compound  symmetry  system  theory  remark  result
RuSi  Pm-3m  Be solute, rich limits set by the pure elements or spontaneous vacancies, ignoring other compounds  RPBE on r2SCAN geometries  the same calculation in r2SCAN missed its lab check; this route is in doubt  equilibrium activation energy Q for diffusion via Ru vacancies in the Ru-rich limit, measured from its lowest-energy site 6.80 eV; equilibrium activation energy for diffusion by the Ru vacancy mechanism, relative to its most stable site (Si-rich limit) 5.39 eV
aqueous cleavage of the Si-O bond of Si(OH)2-O in the ring Si(OH)2O(SiH2O) (a cluster model of strained SiO2) by OH⁻ with N(CH3)4⁺  -  3 further explicit waters, etchant at 1 mol/L, its parts already together, associative path  r2SCAN-D4/SMD//B3LYP-D4  this method missed its lab check; the change with temperature is unreliable  log10 of the pseudo-first-order Eyring rate constant per bond in s⁻¹ at 80 °C and 1 mol/L preassociated etchant 8.3
β-Ga2O3  C2/m  Zr on Ga's site next to a vacancy of O, on the Ga site with 6 O neighbours at a mean 2.00 Å and the O site with 3 Ga neighbours at a mean 1.87 Å, net spin 0 μB at charge +1 and 1 μB at charge 0  HSE06 hybrid DFT  the pair isn't bound at some charges; such barriers missed their lab check, and real ones can be far lower  classical barrier for electron capture at charge state +1 (configuration-coordinate diagram) 0.27 eV
β-Si3N4(0001) terminated with 6.0 NH2 and 6.0 NH groups per nm²  -  reaction N-H* + AlMeCl2 → N-AlCl2* + CH4 (first ligand exchange), 1.50 nm² cell  transition-state theory on HSE06-D3(BJ)//r2SCAN+rVV10  r2SCAN+rVV10 missed its lab check on barriers  base-10 log of the elementary-step rate constant, in s⁻¹, from the adsorbed initial state at 100 °C -7.4; base-10 log of the elementary-step rate constant, in s⁻¹, from the adsorbed initial state at 200 °C -3.0; base-10 log of the elementary-step rate constant, in s⁻¹, from the adsorbed initial state at 300 °C -0.1; base-10 log of the elementary-step rate constant, in s⁻¹, from the adsorbed initial state at 400 °C 2.0
(2×1)-reconstructed Si(100) surface with each dimer capped by one OH and one H and all OH on the same side of the row  -  band of the C-C stretch of CH3 bonded to C (mixed with the rock of CH3 bonded to C; the higher in wavenumber of 2 such; 2 modes per cell) at the reacting site after the step O-H* + Hf(NEtMe)4 → O-Hf(NEtMe)3* + HNEtMe, 1.2 nm² cell  DFT (PBEsol)  the product may have lower forms  intensity-weighted mean harmonic frequency 1048 cm^-1
O_i close to the Si(110)–SiO2 boundary  -  5.7 Å into the amorphous SiO2 from interface 2, bonded to 1 H + 1 O at charge 0, bonded to 1 H + 1 Si at charge -2  HSE06 hybrid DFT  one site in one model; the defect moves or rebonds away from this site  net spin moment of the cell at charge 0 0.00 μB; distance from the O atom to its nearest bonded neighbor, H, in the 0 charge state 0.965 Å; intrinsic atomic orbital (IAO) partial charge of O in charge state 0 -0.40 e
fluorinated monoclinic HfO2(001), with 7.6 bridging F per nm²  -  surface Hf atom (bonded to 4 O and 2 F, and to O of the adsorbate; 1.0 Å below the adsorbate-free surface's top heavy atom) beside intact adsorbed acetic acid, coverage 0.95 per nm²  PBEsol ΔSCF on r2SCAN+rVV10 geometries  its lab check passed, but had no case like this; one of several forms of this termination; the surface is metastable, as it has a lower form; less sure for a transition metal in a compound  XPS chemical shift of Hf 4f7/2 from the substrate component 0.28 eV
In-Ga-Zn oxide (amorphous, 2:1:2 metal atomic ratio)  -  O atom (bonded to 1 In and 3 Zn; 2.79 Å from the defect) at an O vacancy with one H 2.2 Å away (charge -1; as H on metal; the missing O was bonded to 1 In and 3 Zn; the metals nearest to the vacant site are Zn at 1.5 Å, In at 1.9 Å, Zn at 2.4 Å, Zn at 2.5 Å and Zn at 3.7 Å)  r2SCAN meta-GGA  not checked against measurements; a learned potential made the glass; metals trap two of the electrons, and in HSE06 such forms are almost never as stable as charge +1; without the cell's charged background, about 0.2 eV higher per unit of positive charge; with the core hole its sign may differ  initial-state O 1s core-level binding energy shift relative to the O average in the defect-free film 0.01 eV; O 1s binding energy shift without final-state effects, relative to the same atom in the absence of the defect 0.16 eV
alpha-quartz SiO2  P3221  C on Si's site next to interstitial H, net spin 0 μB at charge +1 and 1 μB at charge 0, in a metastable form at charge +1  HISS  it has rearranged away from the named sites; one charge is never the lowest (negative U); one vibration describes it poorly; such barriers missed their lab check, and real ones can be far lower  classical hole-capture energy barrier from the crossing of the configuration-coordinate curves, initial charge 0 1.39 eV; activation barrier for capture of a hole at charge 0, Marcus model 0.95 eV
TiAl  P4/mmm  L10 structure, in compression along [001], other stresses relaxed  r2SCAN meta-GGA  past the first instability in r2SCAN  true compressive stress at 12% compression 9.73 GPa; true compressive stress at 14% compression 9.36 GPa
CH3CH2OH* → CH3CHOH* + H* on Rh(111) precovered with 3.0 CH2CHCH2/nm²  -  1.01 nm² cell  optB88-vdW//rev-vdW-DF2  the same calculation in rev-vdW-DF2 missed its lab check on clean surfaces' barriers; it binds differently on the clean surface  transition-state energy relative to that on the clean surface, both referenced to the gas phase 0.17 eV
atomic hydrogen incorporated interstitially just below the (100)-oriented Mo surface  -  1.3 H atoms/nm², most stable site 2.15 to 4.3 Å deep  rev-vdW-DF2  this method missed its lab check on pure metals  relative energy vs. surface H 1.20 eV